Calculated properties

orthorhombic SiAs<sub>2</sub> (Pbam, No. 55) was studied in r2SCAN+rVV10, where its bulk modulus equals 26 GPa.
Ga<sub>4</sub>SnSb<sub>2</sub>Te (I-42m, No. 121) was studied in hybrid DFT (HSE06), where its formation energy equals -0.23 eV/atom.